## gas-phase dissociative electron attachment e⁻ + MoCl4(thf)2 → MoCl3(thf)2 + Cl⁻, thf: tetrahydrofuran
PBE0-D3(BJ)//ωB97X-D3(BJ) results
remark: not checked against measurements
thermochemical reaction threshold ΔE(0 K): -0.54 eV

## elementary step CH2CHCHCH2* → CH2CHCCH2* + H* on O-covered Rh(211) with 5.6 preadsorbed O atoms per nm², 1.07 nm² cell
r²SCAN+rVV10//rev-vdW-DF2 results
remark: the same calculation in rev-vdW-DF2 missed its lab check on clean surfaces' barriers; the layer rearranges into a higher form than its reference, and a lower one may exist; the search may have missed a lower arrangement of the layer; any barrier to entering the layer is left out; the slab's lower magnetic state isn't used
apparent activation barrier, referenced to the gas-phase reactant: -1.47 eV

## Ge dangling bond (backed by two O and one Ge) with Sb in place of the Ge near the interface of GeO2 on Ge(001) (model 2), 1.2 Å into the amorphous GeO2 from interface 1
HSE06 results
remark: one site in one model
total spin magnetic moment (q = 0): 0.00 μB
nearest-neighbour distance of the Sb atom (Sb–O), q = 0: 1.952 Å
intrinsic atomic orbital charge, Sb atom, q = 0: 1.18 e

## amorphous oxide with a metal composition of In:Ga:Zn = 2:1:3, O atom (bonded to 1 In, 1 Ga and 2 Zn; 3.03 Å from the defect) at an O vacancy holding two H (charge +2; as one H on metal and a hydroxyl; the missing O was bonded to 2 In and 2 Zn; nearest metals In at 2.1 Å, In at 2.2 Å, Zn at 2.6 Å, Zn at 3.1 Å and Zn at 3.2 Å)
HSE06 on r²SCAN geometries results
remark: such values missed their lab check; a learned potential made the glass
NQCC C_Q for ¹⁷O: 2.16 MHz

## amorphous In-Ga-Zn oxide (In:Ga:Zn = 10:1:1), O atom (bonded to 3 In and 1 Zn; 3.53 Å from the defect) at interstitial H (charge -1; as a hydroxyl; nearest metals In at 2.3 Å, Zn at 2.4 Å, In at 2.5 Å, In at 2.7 Å and In at 2.9 Å)
LAK on r²SCAN geometries results
remark: such values missed their lab check; a learned potential made the glass; it may ionize in a larger cell; metals trap two of the electrons, and in HSE06 such forms are almost never as stable as charge +1; includes a lasting rearrangement of the glass
NQCC C_Q for ¹⁷O: -2.82 MHz

## amorphous oxide of In and Ga in the atomic ratio 3:1, O atom (bonded to 4 In at 2.12 to 2.58 Å), defect-free, quenched sample 5
LAK on r²SCAN geometries results
remark: such values missed their lab check; a learned potential made the glass
NQCC C_Q for ¹⁷O: 6.12 MHz

## S at the (114)[1-10] Σ9 STGB of fcc Ir, interstitial, 3.19 solute atoms per nm²
LAK + Landauer transport results
remark: the same calculation in r2SCAN missed its lab check on pure metals' clean boundaries; a lower structure may exist; the solute changed the boundary's structure; may not be converged
ΔRA relative to the clean boundary: 0.152 fΩ m²
ASR (area-specific resistance): 0.722 fΩ m²
R̄: 59.3 %
G/A (Landauer): 0.8215 ×10¹⁵ S/m²

## free-standing (010) slab of nonpolar orthorhombic (Pbcn) Hf0.5Zr0.5O2 with 6 cation layers, indexed on a 4.9 × 5.7 × 5.2 Å cell, Hf and Zr in alternate planes, with 1 H2O taken up on each face per 26 Å² cell
r²SCAN+rVV10 results
remark: not checked against measurements; the bare film is only metastable; it may have no barrier to the lower form; sensitive to the arrangement of H; only metastable
change in ionization potential relative to the bare film (from the bulk VBM, averaged over both surfaces): -0.59 eV

## Al in place of Ni at the Pnma NiSi(010)–2L graphene coincidence interface, one solute atom per 1.13 nm², matched at 4:21 surface cells, rotated by 12.6°, graphene strained by 2.4% and 1%
r²SCAN+rVV10 results
remark: the same calculation in r2SCAN missed its lab check; an idealized interface, with no sites tried inside the graphene
Rice-Wang work-of-separation change ΔW_sep per segregated atom ending up on the exposed graphene (positive if strengthening): 2.83 eV
ΔW_sep per unit area, solute residing on the graphene fracture face: 0.40 J/m2

## ordered Mg0.5Zn0.5O (Pmc2_1), platinum substituting for zinc (Pt_Zn), an ordered alloy
r²SCAN with HSE06 band edges results
remark: spin-orbit coupling matters here, and is left out; less sure for a partly filled d or f shell; a charge may not be stable; the host's gap may be too narrow
double acceptor level (-/2-) above Ev: 3.73 eV
double acceptor level (-/2-) below Ec: 0.13 eV

## the reaction SiH3N(CH3)2* → N(CH3)2* + SiH3* on Ni-terminated δ-Ni2Si(100) (axes b < a < c) precovered with 2.9 PF3 per nm², 1.05 nm² cell
harmonic transition-state theory on optB88-vdW//rev-vdW-DF2 results
remark: the same calculation in rev-vdW-DF2 missed its lab check on clean surfaces' barriers; the layer rearranges into a higher form than its reference, and a lower one may exist; an adsorbed state may be short-lived; it may split as it lands; may be too fast, as any rise to the separated fragments isn't counted
log₁₀ of the forward rate constant kf (s⁻¹) at 200 °C: 4.2
log₁₀ of the forward rate constant kf (s⁻¹) at 300 °C: 5.7
log₁₀ of the forward rate constant kf (s⁻¹) at 400 °C: 6.8

## the reaction IrCl3* → IrCl2* + Cl* on Si-terminated IrSi(011) (axes b < a < c) precovered with 12.7 H per nm², 1.57 nm² cell
rev-vdW-DF2 results
remark: this method missed its lab check on clean surfaces' barriers; it may split as it lands; the barrier may be too high, as the path starts above the reactants' lowest state; no saddle, and the path may rise further
peak energy of the proposed reaction pathway with respect to the adsorbed reactant: 0.98 eV

## amorphous oxide of In and Zn in the atomic ratio 1:2, Zn atom (with a share of the trapped electrons; neighbours O at 1.98, 2.02 and 2.06 Å; nearest metal In at 2.71 Å; 1.79 Å from the defect) at an O vacancy with one H 3.9 Å away (charge -1; as H on metal; the missing O was bonded to 1 In and 3 Zn; the metals nearest to the vacant site are In at 1.7 Å, Zn at 1.8 Å, In at 2.4 Å, In at 2.5 Å and Zn at 3.2 Å)
r2SCAN results
remark: such values missed their lab check; a learned potential made the glass; it may ionize in a larger cell; metals trap two of the electrons, and in HSE06 such forms are almost never as stable as charge +1; includes a lasting rearrangement of the glass
⁶⁷Zn NQCC (C_Q): -12.4 MHz
quadrupolar asymmetry parameter ηQ: 0.57

## W(CH3)6* → W(CH3)5* + CH3* on tetragonal WSi2(112) (Si-terminated) with 3.2 N(CH3)2/nm² preadsorbed, 1.24 nm² cell
optB88-vdW//rev-vdW-DF2 results
remark: the same calculation in rev-vdW-DF2 missed its lab check on clean surfaces' barriers
intrinsic activation energy of the surface step, from the adsorbed reactant: 0.41 eV
apparent activation barrier, referenced to the gas-phase reactant: -0.42 eV
ΔEa,app (covered − clean), with gas-phase reference states: 0.14 eV

## Co (cobalt) (Fm-3m), Cu_Co-O_i pair, 108-site supercell, 3.95 Å apart, sharing 1 host neighbour, O beside 6 Co
PBEsol on rescaled r²SCAN geometries results
remark: not checked against measurements
Eb (positive if bound): -0.035 eV

## SrZrO3 (perovskite, 8 f.u.) with Sc-for-Zr substitution (×2) and O vacancy (×1), lowest arrangement found, stress-free, space group Pm, pseudocubic axes a ≤ b ≤ c, single domain at 0 K and fixed strain
r²SCAN+rVV10 with PBEsol's Born charges and ε∞ results
remark: this method missed its lab check
smallest principal static dielectric constant εs,min: 25.3
intermediate principal static dielectric constant: 30.9
static relative permittivity εr (maximum principal value): 31.7